We ran PET-MAD-S 1.6 (machine-learned potential) on Pd7In (space group I4/mmm, No. 139) (+1% [100] uniaxial strain) (remark: without LO-TO splitting) and found that its highest-frequency Γ mode without LO–TO splitting is 211 cm-1.